DFT results

Compound, Method, Structural energy difference relative to the P63/m form [meV/atom]
spinel tin nitride, GGA-PBEsol, -148.1